Calculated properties

Q: What does DFT (r2SCAN) give for Ta substituting for Al at the Σ11 (113)[1-10] symmetric tilt grain boundary in L12 Al3Sc (substituting on the most compressed Al site, one solute atom per 1.11 nm²) (remark: not checked against measurements)?
A: The segregation energy from a substitutional site in bulk Al3Sc (negative if bound) is 0.19 eV.

Q: What does DFT (r2SCAN) give for Mn substituting for Al at the coincidence interface of Al3Sc(111) with N-terminated wurtzite AlN(000-1) (substituting on the most open Al site, one solute atom per 1.16 nm², matched at 4:13 surface cells, rotated by 13.9°, AlN strained by 3.2% and 3.2%) (remark: not checked against measurements; an idealized interface, with no sites tried inside the AlN)?
A: The segregation energy from a substitutional site in bulk Al3Sc (negative if bound) is -0.25 eV.

Task: estimate the DFT (r2SCAN) result for Co incorporated on an interfacial Sc lattice site in a commensurate Al3Sc(111)/Ru(0001) heterostructure (1 solute per 0.87 nm², 3:13 surface unit cell match, twist angle 16.1°, Ru strain 2.7% and 2.7%) (remark: not checked against measurements; an idealized interface, with no sites tried inside the Ru).
Answer: segregation energy from a substitutional site in bulk Al3Sc (negative if bound) (most stable site) -1.47 eV